First-principles data

Calculations on SiHCl3 adsorbed on Co/Si-terminated CoSi(100) precovered with 1.9 (Cp) per nm² (1.56 nm² cell) with optB88-vdW//rev-vdW-DF2 (remark: the same calculation in rev-vdW-DF2 missed its lab check on clean surfaces) yield a surface binding energy of the adsorbate, Eb (negative if bound) of -0.80 eV.

Calculations on TaCl5 adsorbed on chlorinated monoclinic HfO2(-111), with 2.3 terminal Cl and 6.9 bridging Cl per nm² (coverage 0.76 per nm², intact) with HSE06-D3//r²SCAN+rVV10 (remark: not checked against measurements) yield an adsorption energy, negative when adsorption is favourable of -0.94 eV.

With rev-vdW-DF2, we obtain for adsorbed SiH3Cl on Si-terminated NbSi2(10-12) carrying 16.9 pre-adsorbed Nb per nm² (supercell area of 1.53 nm²) (remark: this method missed its lab check on clean surfaces; an adsorbed state may be short-lived; it may split as it lands; the layer has a lower arrangement that the search missed; the layer is metastable) a surface binding energy of the adsorbate, Eb (negative if bound) of -2.45 eV.

Calculations on Al(CH3)2Cl adsorbed on Al/Ni-terminated NiAl(110) precovered with 3.7 (Cp) per nm² (1.64 nm² cell) with rev-vdW-DF2 (remark: this method missed its lab check on clean surfaces) yield a surface binding energy of the adsorbate, Eb (negative if bound) of -0.71 eV.

Calculations on atomic F adsorbed on Si-terminated tetragonal WSi2(112) precovered with 16.9 Si per nm² (1.24 nm² cell) with rev-vdW-DF2 (remark: this method missed its lab check on clean surfaces; the surface itself rearranges; the layer rearranges into a lower form than its reference; the layer has a lower arrangement that the search missed) yield a surface binding energy of the adsorbate, Eb (negative if bound) of -5.70 eV.

Calculations on OH on clean tetragonal SrTiO3(001) with an outermost SrO layer (undissociated, 0.83 molecules/nm²) with HSE06-D3//r²SCAN+rVV10 (remark: not checked against measurements; the real surface's reconstruction is left out) yield an adsorption energy, negative when adsorption is favourable of -1.62 eV.

With rev-vdW-DF2, we obtain for Al(N(CH3)2)3 adsorbed on Al-terminated θ-CuAl2(001) precovered with 3.3 (Cp) per nm² (supercell area of 1.83 nm²) (remark: this method missed its lab check on clean surfaces) a surface binding energy of the adsorbate, Eb (negative if bound) of -0.91 eV.

Calculations on SiH2Cl2 adsorbed on bare monoclinic WO3(001) (coverage 0.92 per nm², intact) with r²SCAN+rVV10 (remark: not checked against measurements; at best metastable, as a reacted form is lower in r2SCAN+rVV10) yield an adsorption energy, negative when adsorption is favourable of -0.62 eV.

With RPBE//rev-vdW-DF2, we obtain for CH3 on the (0001) surface of ruthenium precovered with 5.9 chlorine atoms per nm² (supercell area of 1.02 nm²) (remark: the same calculation in rev-vdW-DF2 missed its lab check on clean surfaces) a surface binding energy of the adsorbate, Eb (negative if bound) of -1.47 eV and a change in adsorption energy relative to the clean surface (positive = weaker binding) of 0.32 eV.

Calculations on Al(CH3CH(CH2)CH3)3 adsorbed on Al-terminated RuAl(100) precovered with 1.9 CH3CH(CH2)CH3 per nm² (supercell area of 1.61 nm²) with RPBE//rev-vdW-DF2 (remark: the same calculation in rev-vdW-DF2 missed its lab check on clean surfaces) yield a surface binding energy of the adsorbate, Eb (negative if bound) of 1.12 eV and a change in adsorption energy relative to the clean surface (positive = weaker binding) of 0.92 eV.

With r²SCAN+rVV10//rev-vdW-DF2, we obtain for adsorbed C2H2 on ZrSi2(021) (axes c < a < b) with Si termination (remark: the same calculation in rev-vdW-DF2 missed its lab check) a surface binding energy of the adsorbate, Eb (negative if bound) of -2.76 eV and a formation energy referenced to gas-phase CH4 and H2 of 2.15 eV.

With HSE06-D3//r²SCAN+rVV10, we obtain for GaEt3 adsorbed on bare β-Si3N4(0001) (undissociated, 0.67 molecules/nm²) (remark: not checked against measurements; partly dissociated, with a bond stretched by over 18%; the surface is metastable, as it has a lower form; at best metastable, as a reacted form is lower in r2SCAN+rVV10) an adsorption energy, negative when adsorption is favourable of -3.88 eV.